formula & symmetry & case & theory & remark & result \\
\hline
Bi2P2Te4IBr3 & Cm & - & DFT (LDA) & doubtful: it includes the strain energy of another functional's geometry & formation energy -0.34 eV atom⁻¹ \\
CdMgSeS & Cc, No. 9 & - & DFT-PBEsol & - & calculated E$_{g}$ 1.72 eV \\
Cu$_{2}$RuW & I$\bar{4}$m2, No. 119 & - & revTPSS & - & electronic DOS in a window of about ±0.2 eV centered on the Fermi energy 0.464 states/eV per atom; average electron speed at the Fermi level 3.154 10⁵ m/s \\
GaInMg$_{2}$Li$_{2}$O$_{6}$ & C2, No. 5 & - & MACE-MPA-0 (machine-learned potential) & - & lowest ω$_{opt}$(Γ) (< 0 if imaginary) 150.1 cm-1 \\
SnHgCu$_{2}$S$_{2}$Te$_{2}$ & Fmm2, No. 42 & - & DFT-r2SCAN & - & electronic DOS in a window of about ±0.4 eV centered on the Fermi energy 0.160 states/eV per atom; maximum zone-centre phonon frequency ω$_{max}$ of the modelled cell 290.3 cm-1 \\
SnV$_{3}$O$_{8}$ & Immm, No. 71 & - & DFT-PBEsol & - & net magnetization 0.25 Bohr magnetons per atom \\
Ni$_{3}$Rh$_{2}$ & I4/mmm, No. 139 & - & DFT-HSE06 & doubtful: the cell isn't fully relaxed & calculated E$_{g}$ 0.00 eV \\
WTi2S5Te & P3m1 & on the lattice of WMo2S5Te & TASK & - & electronic DOS in a window of about ±0.2 eV centered on the Fermi energy 0.427 states/eV per atom; spin polarization near E$_{F}$ 62.37 %; largest on-site spin moment 0.749 Bohr magnetons \\
Sn$_{2}$Hf & Cmcm, No. 63 & - & DFT-r2SCAN & - & maximum distance from Sn to its first-shell neighbors 3.568 Å \\
CuPtMg$_{2}$ & P4/mmm, No. 123 & - & DFT-HSE06 & - & formation energy -0.56 eV atom⁻¹ \\
MgSnSe2 & R-3m & - & GW (G₀W₀@r2SCAN) & - & calculated minimum direct band gap 1.053 eV \\
LaNa$_{2}$O$_{6}$I & R$\bar{3}$, No. 148 & +2% (11$\bar{2}$0) biaxial strain & DFT-r2SCAN & - & lowest ω$_{opt}$(Γ) (< 0 if imaginary) 84.14 cm-1; average ε$_{∞}$ 3.392; polarization-averaged long-wavelength refractive index 1.842 \\
Na$_{2}$RbH$_{3}$ & Immm, No. 71 & +1.5% strain along [001], no Poisson relaxation & DFT (LDA) & - & calculated minimum direct band gap 2.835 eV \\
AlAgRuMo$_{5}$ & Pmm2, No. 25 & - & rev-vdW-DF2 & - & electronic DOS in a window of about ±0.2 eV centered on the Fermi energy 0.645 states/eV per atom \\
SnMoS$_{2}$Se$_{2}$ & P$\bar{6}$m2, No. 187 & - & MS2 & - & calculated E$_{g}$ 0.00 eV \\
InHg$_{2}$KSe$_{4}$ & I222, No. 23 & sheared by +1.5% between the [100] and [010] axes & PET-OMAD-S (machine-learned potential) & - & energy difference ΔE with respect to the unstrained lattice 0.235 meV per atom; σ$_{shear}$ 0.176 GPa \\
Mg$_{2}$SrSb$_{2}$O$_{8}$ & R$\bar{3}$, No. 148 & - & MACE-MPA-0 (machine-learned potential) & - & cell volume per atom 14.0 Å3/atom \\
Pd$_{3}$Mo & I4/mmm, No. 139 & - & SCAN+rVV10 & - & electronic DOS in a window of about ±0.2 eV centered on the Fermi energy 0.677 states/eV per atom; average electron speed at the Fermi level 4.179 10⁵ m/s \\
Ag2In2SeSTe2 & P1 & - & DFT-PBEsol & - & v$_{t}$ (polycrystal) 1.586 km/s; Θ$_{D}$ (elastic) 173.2 K \\
NaTiSe2 & I-4m2 & - & DFT-PBEsol & - & formation energy -0.95 eV atom⁻¹ \\
GaAl$_{2}$CuLa & I4mm, No. 107 & -3% (001) biaxial strain & r2SCAN+SOC & - & electronic DOS in a window of about ±0.2 eV centered on the Fermi energy 0.254 states/eV per atom; energy difference ΔE with respect to the unstrained lattice 14.43 meV per atom; mean biaxial stress (tension positive) -4.103 GPa \\
Ga$_{2}$Fr$_{2}$As$_{2}$O & C2/m, No. 12 & - & DFT-HSE06 & - & formation energy -0.85 eV atom⁻¹ \\
Ta$_{2}$YLaO$_{8}$ & P2, No. 3 & -1.2% (001) biaxial strain & DFT-r2SCAN & - & maximum distance from Ta to its first-shell neighbors 2.239 Å; (001) out-of-plane strain 0.916 % \\
RhPt$_{2}$Fe & I$\bar{4}$m2, No. 119 & P = 4 GPa & WC & - & net magnetization 0.88 Bohr magnetons per atom \\
Sn$_{4}$CGe$_{3}$ & Amm2, No. 38 & - & DFT-r2SCAN & without LO-TO splitting & highest optical phonon frequency at Γ 478 cm-1 \\
FeInCaF$_{6}$ & P312, No. 149 & - & DFT-r2SCAN & - & directional harmonic mean hole mass ⟨1/m$_{h}$*⟩⁻¹ 1.551 m0; arithmetic mean of the Voigt and Reuss shear moduli 8.90 GPa; Young's modulus (Voigt–Reuss–Hill average) 24.30 GPa; C$_{11}$ 66.10 GPa; C$_{12}$ 48.72 GPa; C$_{13}$ 20.55 GPa \\
Ga$_{6}$Ni$_{2}$Zr$_{3}$Hf & R3m, No. 160 & - & SevenNet-0 (machine-learned potential) & - & arithmetic mean of the Voigt and Reuss shear moduli 48.46 GPa; Young's modulus (Voigt–Reuss–Hill average) 130.1 GPa; maximum zone-centre phonon frequency ω$_{max}$ of the modelled cell 282.1 cm-1; alloy formation enthalpy from the R$\bar{3}$m parent compounds Hf$_{2}$NiGa$_{3}$ and Zr$_{2}$NiGa$_{3}$ 0.585 meV per atom; ν$_{H}$ 0.343; aggregate compressional wave velocity V$_{P}$ 4.904 km/s \\
HfZrRu2Sb2 & P-4m2 & - & DFT-HSE06 & - & lowest ω$_{opt}$(Γ) (< 0 if imaginary) 78.97 cm-1 \\
GeO & P2$_{1}$3, No. 198 & - & rMS-RPBEl & - & calculated E$_{g}$ 2.82 eV \\
ThNa$_{2}$As$_{2}$ & P$\bar{3}$m1, No. 164 & +1.2% (11$\bar{2}$0) biaxial strain & DFT-r2SCAN & - & energy difference ΔE with respect to the unstrained lattice 2.163 meV per atom; mean biaxial stress (tension positive) 1.062 GPa \\
AuAlSnS4 & I-4 & - & DFT-HSE06 & - & calculated E$_{g}$ 2.13 eV \\
Al$_{2}$Ru & Fddd, No. 70 & +1.5% strain along [010], no Poisson relaxation & DFT (LDA) & without LO-TO splitting & highest optical phonon frequency at Γ 472 cm-1 \\